Calculations on the reaction [C4H9O3P]H* + Hf(OtBu)4 → [C4H9O3P]Hf(OtBu)3* + tBuOH (Hf(OtBu)4 = tetrakis(tert-butoxo)hafnium) at a full inhibitor layer of butylphosphonic acid (bound by BuPO3H2 + OH* → PC4H10O3* + H2O; 3.4 per nm²) on a-SiO2 (4.1 OH/nm²) (cell footprint 1.45 nm², gas pressure set to 10 Pa) with transition-state theory on HSE06-D3(BJ)//r²SCAN+rVV10 (remark: not checked against measurements; crowded by its periodic images; from a constrained structure, not a true saddle; one patch of a glass that a learned potential made; the slab has a lower form; the top may be a constrained point on the way into the layer; with estimated vibrations) yield an Arrhenius activation energy Ea with the adsorbed state as initial state, T = 250 °C of 0.71 eV and a log10 of the rate constant from the adsorbed state in s⁻¹ at 250 °C of 1.9.